Computed values

| compound | space group | theory | calculated bandgap [eV] |
|---|---|---|---|
| BeP4Si2Zn | C2 | WC | 1.21 |